r2SCAN+rVV10 run on SnF4(001), reaction Sn(SCH3)3* + F* + CH3SH(g) → Sn(SCH3)4* + HF(g) at a top Sn atom (originally bonded to 6 F), 1.65 nm² cell (remark: not checked against measurements; a state may be metastable) finished: reaction energy of the ligand's uptake = 0.05 eV